a-ScYO3 on GaAs was studied in r2SCAN with hybrid band edges (remark: a learned potential made the glass; this method failed its lab check), where its conduction band offset (CBO, barrier for electrons) equals 1.912 eV and its valence band offset (VBO, barrier for holes) equals 2.736 eV.